| Crystal | Space group | System | Theory | Remark | Result |
|---|---|---|---|---|---|
| gaseous CH3SiH(CH3)SiF2CH3 | - | - | ωB97X-D3(BJ) | - | dipole moment 2.23 D |
| monoclinic HfO2, space group P21/c, with Ca on 6.25% and W on 6.25% of cation sites | - | fully relaxed, single Hf28Ca2W2O64 SQS | DFT-PBEsol | not checked against measurements | shortest edge of the pseudocubic cell 5.105 Å; middle edge of the pseudocubic cell 5.184 Å; longest edge of the pseudocubic cell 5.269 Å |
| titanium(III) nitride | No. 225 | (100) cleavage through a layer of substitutional Al on Ti sites, 2.79 Al/nm² (1 per 4 in-plane primitive cells), charge-neutral cell, cleaved between planes 2.12 Å apart, Ti and N in the outermost layer of both faces | PBEsol on rescaled r²SCAN geometries | not checked against measurements | change in the relaxed work of separation per Al atom (its segregation energy from the crystal to the new surface, negative if it embrittles) 0.16 eV; relative change in the relaxed work of separation (from the pure crystal's) 2.4 %; relaxed work of separation (both faces together) 3.05 J/m² |
| hydroxylated rutile SnO2(110) with 4.7 on-top OH and 4.7 bridging OH per square nanometre | - | reaction O-H* + Sn(iPr)(NMe2)3 → O-Sn(iPr)(NMe2)2* + HNMe2 (first ligand exchange), 1.29 nm² simulation cell | r²SCAN+rVV10 | not checked against measurements; sensitive to the slab's thickness | adsorption energy before reaction (negative if bound) -1.17 eV; reaction energy (from the separated reactants to the separated products, at the best site found) -1.22 eV |
| clean Cu(111) | - | C atom (bonded to H, 2 C and Ir; one of 5 alike) of intact adsorbed (1,3-cyclohexadiene)(methylcyclopentadienyl)iridium, adsorbed at a surface density of 0.67 × 10¹⁴ per cm² | r²SCAN on r²SCAN+rVV10 geometries | partly dissociated, with a bond stretched by over 18% | Bader charge of C (ground state) -0.08 e; Bader charge of C (with the core hole, counting its charge) -1.12 e; adsorbate's gain of Bader electrons with the core hole (which overstates the charge transfer) 0.85; range of the initial-state C 1s shifts over the like atoms (highest less lowest) 0.57 eV |
| gas-phase oxidative addition MoHCp(CO)2 + SiH2Cl2 → MoH(SiH2Cl)CpCl(CO)2 | - | - | ωB97M-V//ωB97X-D3(BJ) | this method missed its lab check on transition metals' reaction enthalpies | reaction enthalpy at 298 K -109.1 kJ/mol; Gibbs energy of reaction at 100 °C and 1 bar -41.1 kJ/mol; Gibbs energy of reaction at 200 °C and 1 bar -22.4 kJ/mol; Gibbs energy of reaction at 300 °C and 1 bar -3.8 kJ/mol; Gibbs energy of reaction at 400 °C and 1 bar 14.6 kJ/mol |
| amorphous Ga-Zn mixed oxide with a molar Ga-to-Zn ratio of 5:1 | - | Ga atom (neighbours O at 1.79, 1.82, 1.89 and 1.90 Å; nearest metal Ga at 2.89 Å; 4.61 Å from the defect) at an O vacancy with two H 2.3 and 2.4 Å away (charge +1; as H2; the missing O was bonded to 3 Ga; the metals nearest to the vacant site are Ga at 1.7 Å, Ga at 2.6 Å, Ga at 2.8 Å, Ga at 2.9 Å and Ga at 3.4 Å) | LAK on r²SCAN geometries | a learned potential made the glass; this form is never the stable one in HSE06 | net s spin on the atom (in its PAW sphere) 0.001 electrons; net p spin on the atom (in its PAW sphere) 0.001 electrons; net d spin on the atom (in its PAW sphere) 0.000 electrons |
| W occupying a Ni site at the coincidence-site-lattice Σ5 (210)[001] symmetric tilt boundary in fluorite NiSi2 | - | A = 1.30 nm² per solute | RPBE | not checked against measurements; the cut leaves faces that lie above the crystal's plain ones | Rice-Wang change in the work of separation per solute atom (negative if embrittling) (solute left where the cleavage finds it) 1.14 eV |
| silicon dangling bond back-bonded to three N atoms with an S atom added, near the interface of SiO2 on Si3N4 | - | within non-crystalline Si3N4, 6.8 Å from interface no. 1 | DFT (r2SCAN) | one site in one model; the site was built around H, so may be tight; a lower structure may be missing; the passivant also bonds to other atoms; not checked against measurements | passivation reaction energy (negative if exothermic) exchanging atoms with orthorhombic S8 (Fermi level at mid-gap of amorphous Si3N4) 0.22 eV; passivation reaction energy (negative if exothermic) from H2S, releasing H2 (Fermi level at mid-gap of amorphous Si3N4) 0.50 eV |
| aqueous conversion of [Ce(P2O7)(H2O)6]⁻ (square antiprismatic, doublet, ligand bound by 2 phosphoryl O) to [Ce(P2O7)(H2O)5]⁻ (capped octahedral, doublet, ligand bound by 2 phosphoryl O) | - | balanced by liquid water; ligand, in any protonation state: pyrophosphate | ωB97M-V/SMD//B3LYP-D4 with no outer waters | not checked against measurements | standard Gibbs energy change at 25 °C 2.8 kJ/mol |
| monoclinic HfO2(001) on amorphous SiO2 | - | Si atom (bonded to 1 H at 1.46 Å and 3 O at 1.60 to 1.62 Å; bonded to the added H; 2.7 Å into the amorphous SiO2 from the interface) at interstitial H (charge -1; 4.1 Å into the amorphous SiO2 from the interface) in a stack | r²SCAN ΔSCF on HSE06 geometries | atoms' shifts narrowly missed their lab check; one small model of the interface; the frozen core made Si's shifts 12% too large in test molecules | core-level Si 2p binding-energy shift (relative to the mean line inside the amorphous SiO2 without the defect) -1.25 eV |
| Nd-doped anatase TiO2 with 1 Nd on the Ti sublattice and 1 H at interstitial sites per 16 f.u. | - | zero-stress geometry in Pm, lowest-energy atomic arrangement found, directions of the perfect anatase cell, taking a ≤ b | r²SCAN+rVV10 | not checked against measurements; includes local shifts around the defects | mean polar displacement of Ti along a 0.003 Å; mean polar displacement of Ti along b 0.000 Å; mean polar displacement of Ti along c 0.012 Å; ionic polarization from formal charges 3.2 μC/cm² |
| gaseous InMe(NMe3) | - | name: methyl(trimethylamine)indium | G0W0@ωB97X-D3(BJ)//ωB97X-D3(BJ) | not checked against measurements | binding energy of occupied level 14 (counted from the highest, with levels of like energy grouped) 29.2 eV |
| TiAlN2 | I41/amd | interstitial Cl, Cl takes a site of N and pushes that atom out, under 1 bar each of HCl and H2, if no compound forms | PBEsol on rescaled r²SCAN geometries | not checked against measurements; the small cell strains the interstitial, raising its energy | log10 of the solubility in Cl atoms per host atom (100 °C) -113.1; log10 of the solubility in Cl atoms per host atom (400 °C) -64.9; log10 of the solubility in Cl atoms per host atom (800 °C) -42.5 |
| hydroxylated anatase-phase TiO2 (001), terminal OH site density 4.7 per nm² | - | reaction O-H* + SiH2(NEt2)2 → O-SiH2(NEt2)* + HNEt2 (first ligand exchange), 1.28 nm² simulation cell | rev-vdW-DF2//r²SCAN+rVV10 | r2SCAN+rVV10 missed its lab check on barriers; a barrierless path may exist; a higher saddle may lie on the way; the saddle covers only a later part of the step | activation barrier (from the start of the path) 0.09 eV; transition-state energy (relative to the separated reactants) -0.92 eV; overall barrier (largest rise from any state to a later one, desorption included) 0.38 eV |
| gaseous InMe2(GeH3) | - | name: (germyl)dimethylindium | binary-encounter-Bethe (BEB) theory on Hartree-Fock orbitals with an ωB97M-V threshold | this method missed its lab check | peak total electron-impact ionization cross section 14.9 Å² |